Simulation summary

With SevenNet-l3i5 (machine-learned potential), we obtain for the (10$\bar{1}$1) surface of RuCo$_6$ [R$\bar{3}$] (4.1 Å thick film) a surface formation energy of 2.54 J/m2. Calculations on the (110) surface of Sc2NbZn [P4/mmm] (8.7 Å film) with SevenNet-l3i5 (machine-learned potential) yield a surface formation energy of 0.59 J/m2. With HISS, we obtain for the (10$\bar{1}$1) surface of SrAg$_2$Te$_2$ [P$\bar{3}$m1] (10.6 Å thick film) (remark: doubtful: it includes the strain energy of another functional's geometry) a surface formation energy of 0.22 J/m2. Calculations on the (110) surface of GaNbO4 [I41md] (9.3 Å film) with r2SCAN meta-GGA yield a surface formation energy of 0.96 J/m2. Calculations on the (10$\bar{1}$0) surface of Zn$_2$Al$_7$ [P$\bar{3}$1m] (16.9 Å thick film) with r2SCAN+D3(BJ) yield a surface formation energy of 1.22 J/m2. Calculations on the (010) surface of CsAsH [C2/m] (14.1 Å thick film) with DFT (PBEsol) yield a surface formation energy of 0.39 J/m2. Calculations on the (110) surface of K$_5$HBr$_4$ [I4/mmm] (13.0 Å thick film) with optB88-vdW (remark: doubtful: it includes the strain energy of another functional's geometry) yield a surface formation energy of 0.22 J/m2. With PET-OMat-S (machine-learned potential), we obtain for the (11-20) surface of LaZnAsN [R3m] (5.9 Å film) a surface formation energy of 0.72 J/m2. Calculations on the (001) surface of CaLaCuTe3 [P21/m] (9.6 Å film) with MACE-MPA-0 (machine-learned potential) yield a surface formation energy of 0.22 J/m2. With r2SCAN meta-GGA, we obtain for the (101) surface of Zr4AuGe [P4/mcc] (4.2 Å film) a surface formation energy of 1.68 J/m2. Calculations on the (11$\bar{2}$0) surface of Ru$_2$PtNi [R3m] (8.0 Å thick film) with SevenNet-0 (machine-learned potential) yield a surface formation energy of 2.39 J/m2. With r2SCAN meta-GGA, we obtain for the (101) surface of SrZn2P2 [I4/mmm] (11.2 Å film) a surface formation energy of 0.68 J/m2. With SevenNet-l3i5 (machine-learned potential), we obtain for the (010) surface of Sr$_2$Ni$_2$Sn$_2$N [C2/m] (8.3 Å thick film) a surface formation energy of 0.76 J/m2. Calculations on the (110) surface of Ca$_2$PdAu [Fm$\bar{3}$m] (7.5 Å thick film) with PET-OMAD-S (machine-learned potential) yield a surface formation energy of 0.69 J/m2. Calculations on the (10$\bar{1}$1) surface of Ag$_2$Cu$_2$In [R$\bar{3}$m] (7.5 Å thick film) with r2SCAN+D3(BJ)-ATM (remark: doubtful: it includes the strain energy of another functional's geometry) yield a surface formation energy of 0.80 J/m2. Calculations on the (100) surface of AgCu$_9$ [C2/m] (8.1 Å thick film) with DFT (PBEsol) yield a surface formation energy of 1.91 J/m2.